Formula & Space group & System & Method & Remark & Result \\
\hline
IrSi & Pnma & Cu migration by the vacancy mechanism, on Ir's site, paired with a vacancy of Ir, axes b < a < c & PBEsol on r2SCAN geometries & not checked against measurements; an upper bound; activation energies built on it missed their lab check & diffusion barrier along [010] 3.16 eV; upper bound on the 3D migration barrier 3.22 eV; peak energy of the highest impurity–vacancy exchange step, measured from the most strongly bound impurity–vacancy pair 2.47 eV \\
NbSi2 & P6222 & Ir migration by the interstitial mechanism & PBEsol on r2SCAN geometries & not checked against measurements & diffusion barrier along [100] 1.79 eV; Em (3D) 2.22 eV; formation energy of the highest transition state for Ir migration, referenced to bulk Ir 4.21 eV \\
alpha-quartz GeO2 & P3_121, no. 152 & Ru hopping between interstitial positions, path: the lowest for long-range travel along one line, charge +1 & DFT (r2SCAN) & not checked against measurements & diffusion barrier 0.22 eV; migration volume (positive if pressure raises the barrier) 7.4 Å^3 \\
interstitial F hopping along the Σ3 (112)[1-10] symmetric tilt grain boundary in RuAl with the CsCl structure & - & - & DFT-PBEsol & not checked against measurements & migration energy barrier in the [1-10] direction 0.83 eV; migration energy barrier in the [11-1] direction 1.25 eV; lowest activation energy for migration along the boundary minus that in the bulk 0.71 eV; migration barrier in the easiest direction minus the bulk's, plus the segregation energy -0.58 eV \\
V2AlC & P6_3/mmc, no. 194 & vacancy-mediated migration of La, on Al's site, paired with a vacancy of Al & PBEsol on r2SCAN geometries & not checked against measurements; activation energies built on it missed their lab check & in-plane migration barrier, (001) plane 1.34 eV; peak energy of the highest impurity–vacancy exchange step, measured from the most strongly bound impurity–vacancy pair 1.34 eV \\
ZrN & Fm-3m, no. 225 & vacancy-mediated migration of Pd, on N's site, paired with a vacancy of N & DFT (r2SCAN) & not checked against measurements; activation energies built on it missed their lab check & Em (3D) 3.38 eV; peak energy of the highest impurity–vacancy exchange step, measured from the most strongly bound impurity–vacancy pair 2.50 eV \\
Ni2Si & Pnma, no. 62 & Cr hopping between interstitial positions, axes b < a < c & DFT (r2SCAN) & not checked against measurements & diffusion barrier along [010] 1.38 eV; Em (3D) 1.68 eV; formation energy of the highest transition state for Cr migration, referenced to bulk Cr 5.13 eV \\
zircon (ZrSiO4) & - & Br hopping between interstitial positions, path: the lowest for long-range travel along one line, charge +1 & DFT-PBEsol & not checked against measurements & diffusion barrier 0.32 eV \\
Ta4N3 & I4/mmm, no. 139 & Rh hopping between interstitial positions, vacancy-ordered rock-salt structure & PBEsol on r2SCAN geometries & not checked against measurements & in-plane migration barrier, (001) plane 3.33 eV; upper bound on the 3D migration barrier 4.40 eV; formation energy of the highest transition state for Rh migration, referenced to bulk Rh 7.87 eV \\
V2N & P-31m & Fe migration by the interstitial mechanism & RPBE on r2SCAN geometries & not checked against measurements & in-plane migration barrier, (001) plane 1.67 eV; Em (3D) 2.02 eV; formation energy of the highest transition state for Fe migration, referenced to bulk Fe 5.02 eV \\
Nb4N3 & I4/mmm, no. 139 & Sn hopping between interstitial positions & RPBE on r2SCAN geometries & not checked against measurements & in-plane migration barrier, (001) plane 2.65 eV; upper bound on the 3D migration barrier 3.53 eV; formation energy of the highest transition state for Sn migration, referenced to bulk Sn 9.94 eV \\
Ti3SiC2 & P6_3/mmc, no. 194 & vacancy-mediated migration of Ir, on Si's site, paired with a vacancy of Si & optB86b-vdW on r2SCAN geometries & not checked against measurements; activation energies built on it missed their lab check & in-plane migration barrier, (001) plane 0.73 eV; peak energy of the highest impurity–vacancy exchange step, measured from the most strongly bound impurity–vacancy pair 0.28 eV \\
RuSi & Pm-3m & Sn migration by the vacancy mechanism, on Si's site, paired with a vacancy of Si & DFT (r2SCAN) & not checked against measurements; activation energies built on it missed their lab check & Em (3D) 2.71 eV; peak energy of the highest impurity–vacancy exchange step, measured from the most strongly bound impurity–vacancy pair 2.71 eV \\
Ni & - & diffusion of the Ag_Ni-Vac_Ni complex, path: the lowest for long-range travel & RPBE & - & diffusion barrier 1.11 eV \\
InP & - & C hopping between interstitial positions, path: the lowest for long-range travel, charge 0 & DFT-PBEsol & a change of spin could lower the barrier & diffusion barrier 1.07 eV \\
HfB2 & P6/mmm, no. 191 & Mg hopping between interstitial positions & optB86b-vdW on r2SCAN geometries & not checked against measurements & in-plane migration barrier, (001) plane 2.47 eV; Em (3D) 3.08 eV; energy of the true interstitial relative to the lowest-energy configuration, in which it occupies a host site 1.97 eV; activation energy for migration as a true interstitial, with no stop on a host atom's site 0.50 eV \\
TaB2 & P6/mmm, no. 191 & vacancy-mediated migration of Mo, on Ta's site, paired with a vacancy of Ta & optB86b-vdW on r2SCAN geometries & not checked against measurements; activation energies built on it missed their lab check & in-plane migration barrier, (001) plane 5.53 eV; upper bound on the 3D migration barrier 8.13 eV; peak energy of the highest impurity–vacancy exchange step, measured from the most strongly bound impurity–vacancy pair 4.89 eV \\
TiB2 & P6/mmm, no. 191 & Au hopping between interstitial positions & DFT (r2SCAN) & not checked against measurements & in-plane migration barrier, (001) plane 2.81 eV; upper bound on the 3D migration barrier 3.43 eV; energy of the true interstitial relative to the lowest-energy configuration, in which it occupies a host site 2.42 eV; activation energy for migration as a true interstitial, with no stop on a host atom's site 0.39 eV \\
diffusion of the pair of substitutional Al and a vacancy on Ti sites along the Σ5 (001) twist grain boundary in rock-salt TiN & - & - & DFT-PBEsol & not checked against measurements & migration energy barrier in the [310] direction 2.04 eV; migration energy barrier in the [-130] direction 2.04 eV; lowest activation energy for migration along the boundary minus that in the bulk -1.90 eV; migration barrier in the easiest direction minus the bulk's, plus the segregation energy -3.12 eV \\
Ni2Al3 & P-3m1, no. 164 & vacancy-mediated migration of W, on Ni's site, paired with a vacancy of Ni & DFT (r2SCAN) & not checked against measurements; an upper bound; activation energies built on it missed their lab check & in-plane migration barrier, (001) plane 2.58 eV; upper bound on the 3D migration barrier 3.23 eV; peak energy of the highest impurity–vacancy exchange step, measured from the most strongly bound impurity–vacancy pair 2.22 eV \\
Ti2CN & I4_1/amd, no. 141 & diffusion of the Na_Ti-Vac_Ti complex, an ordered alloy & optB86b-vdW on r2SCAN geometries & not checked against measurements; activation energies built on it missed their lab check & Em (3D) 4.17 eV; peak energy of the highest impurity–vacancy exchange step, measured from the most strongly bound impurity–vacancy pair 3.11 eV \\
Mo & Im-3m & Ca migration by the vacancy mechanism, on Mo's site, paired with a vacancy of Mo & DFT (r2SCAN) & not checked against measurements & Em (3D) 1.64 eV; peak energy of the highest impurity–vacancy exchange step, measured from the most strongly bound impurity–vacancy pair 0.26 eV; solute–vacancy binding energy (positive = attractive) 0.62 eV \\
ZrSi2 & Cmcm, no. 63 & vacancy-mediated migration of Na, on Si's site, paired with a vacancy of Si, axes c < a < b & DFT (r2SCAN) & not checked against measurements; activation energies built on it missed their lab check & diffusion barrier along [100] 1.15 eV; upper limit of the migration energy within the (010) plane 1.18 eV; upper bound on the 3D migration barrier 2.01 eV; peak energy of the highest impurity–vacancy exchange step, measured from the most strongly bound impurity–vacancy pair 1.15 eV \\
tetragonal TiTaN$_{2}$ & #141 & silver diffusion by exchange with a vacancy, ordered compound, not a random alloy, X_N–V_N pair (X = migrating atom) & optB86b-vdW on r2SCAN geometries & not checked against measurements; activation energies built on it missed their lab check & diffusion barrier along [010] 2.88 eV; upper bound on the 3D migration barrier 3.00 eV; peak energy of the highest impurity–vacancy exchange step, measured from the most strongly bound impurity–vacancy pair 2.00 eV \\
diffusion of the pair of substitutional Mo and a vacancy on Si sites along the Σ11 (113)[1-10] symmetric tilt grain boundary in fluorite NiSi2 & - & - & DFT-PBEsol & not checked against measurements & migration energy barrier in the [1-10] direction 2.04 eV; migration energy barrier in the [33-2] direction 2.58 eV \\
RhSi & Pnma & Co migration by the interstitial mechanism, axes b < a < c & DFT (r2SCAN) & not checked against measurements & diffusion barrier along [010] 1.54 eV; in-plane migration barrier, (100) plane 2.08 eV; Em (3D) 2.16 eV; formation energy of the highest transition state for Co migration, referenced to bulk Co 3.30 eV \\
rhombohedral perovskite LaAlO3 & - & Sb hopping between interstitial positions, path: the lowest for long-range travel, charge +3 & DFT (r2SCAN) & an unconfirmed saddle; not checked against measurements & diffusion barrier 1.79 eV \\
Ta2AlC & P6_3/mmc, no. 194 & vacancy-mediated migration of Sb, on Al's site, paired with a vacancy of Al & PBEsol on r2SCAN geometries & not checked against measurements; activation energies built on it missed their lab check & in-plane migration barrier, (001) plane 0.74 eV; peak energy of the highest impurity–vacancy exchange step, measured from the most strongly bound impurity–vacancy pair 0.56 eV \\
diffusion of the pair of substitutional Ta and a vacancy on Si sites along the (114)[1-10] symmetric tilt grain boundary in C11b WSi2 & - & - & RPBE & not checked against measurements & migration energy barrier in the [1-10] direction 2.57 eV; migration energy barrier in the [22-1] direction 4.45 eV; lowest activation energy for migration along the boundary minus that in the bulk 1.25 eV \\
Nb2N & P-31m, no. 162 & Cr hopping between interstitial positions & RPBE on r2SCAN geometries & not checked against measurements & in-plane migration barrier, (001) plane 0.82 eV; Em (3D) 0.97 eV; formation energy of the highest transition state for Cr migration, referenced to bulk Cr 6.02 eV; energy of the true interstitial relative to the lowest-energy configuration, in which it occupies a host site 0.08 eV; activation energy for migration as a true interstitial, with no stop on a host atom's site 0.74 eV \\
migration of the complex of substitutional Ta and a vacancy on Al sites along the Σ3 (111) symmetric tilt grain boundary about [1-10] in CsCl-structured IrAl & - & - & DFT-PBEsol & not checked against measurements & migration energy barrier in the [1-10] direction 2.35 eV; migration energy barrier in the [11-2] direction 2.35 eV; lowest activation energy for migration along the boundary minus that in the bulk -1.87 eV; migration barrier in the easiest direction minus the bulk's, plus the segregation energy -2.21 eV \\
zinc-blende ZnS & F-43m & Co migration by the interstitial mechanism, path: the lowest for long-range travel, charge +1 & DFT (r2SCAN) & not checked against measurements & diffusion barrier 0.59 eV; migration volume (positive if pressure raises the barrier) 6.5 Å^3; dE_m/dε for in-plane biaxial strain, (001) plane (ε > 0 in tension, min. over orientations) -37 meV/%; highest slope of migration energy vs. tensile biaxial strain in the (001) plane among hop orientations -20 meV/%; min. dE_m/dε over orientations (uniaxial stress ∥ [110], tensile ε > 0) -28 meV/%; maximum strain derivative of the migration barrier over orientations, uniaxial stress along [110] (tensile strain positive) -6 meV/% \\